Computed values

A two-dimensional crystal of rhombohedral BiSbSe2Te [R3m, rhombohedral] (2 layers) was studied in r2SCAN+D3(BJ), where its cleaving energy equals 0.4 J/m².

Within vdW-DF2, a two-dimensional crystal of monoclinic WTeS [C2/m, monoclinic] (2 layers) is found to have a cleaving energy of 0.3 J/m².

A two-dimensional crystal of rhombohedral SbInSeTe2 [R3m, rhombohedral] (3 layers) was studied in PBE+D3(BJ), where its cleaving energy equals 0.5 J/m².

A two-dimensional crystal of graphite (C) [P63/mmc, hexagonal] (1 layer) was studied in DFT-LDA, where its cleaving energy equals 0.1 J/m².

Within DFT-LDA, a sheet of InS [P63/mmc] (1 layer) is found to have a cleaving energy of 0.2 J/m².

Within MACE-MPA-0+D3(BJ) (machine-learned potential), a two-dimensional crystal of monoclinic As2Se3 [C2/m, monoclinic] (2 layers) is found to have a cleaving energy of 0.4 J/m².

A two-dimensional crystal of trigonal HfSSe [P3m1, trigonal] (1 layer) was studied in MS2 (remark: doubtful: it includes the strain energy of another functional's geometry), where its cleaving energy equals 0.0 J/m².

A two-dimensional crystal of trigonal HfSeTe [P3m1, trigonal] (2 layers) was studied in r2SCAN+D3(BJ), where its cleaving energy equals 0.3 J/m².

A sheet of FeNbSe4 [Cm] (1 layer) was studied in MACE-MPA-0 (machine-learned potential) (remark: doubtful: it includes the strain energy of another functional's geometry), where its cleaving energy equals 0.0 J/m².

A two-dimensional crystal of monoclinic HfTiSSe3 [Pm, monoclinic] (1 layer) was studied in PBE+D3(BJ), where its cleaving energy equals 0.5 J/m².

Within r2SCAN+D3(BJ), a two-dimensional crystal of monoclinic WMoS2Se2 [Cm, monoclinic] (1 layer) is found to have a cleaving energy of 0.5 J/m².

Within SevenNet-0+D3(BJ) (machine-learned potential), a two-dimensional crystal of 1T-HfS2 [P-3m1, trigonal] (2 layers) is found to have a cleaving energy of 0.4 J/m².

A two-dimensional crystal of monoclinic Sn2S3Se [Pm, monoclinic] (4 layers) was studied in PET-OMat-S+D3(BJ) (machine-learned potential), where its cleaving energy equals 0.3 J/m².

A two-dimensional crystal of h-GaTe (3 layers) was studied in DFT-LDA, where its cleaving energy equals 0.2 J/m².

Within PET-OMAD-S+D3(BJ) (machine-learned potential), a sheet of SnSeS [P1] (1 layer) is found to have a cleaving energy of 0.5 J/m².

A sheet of 2H-TaS2 [P63/mmc] (4 layers) was studied in PBE+D3(BJ), where its cleaving energy equals 0.6 J/m².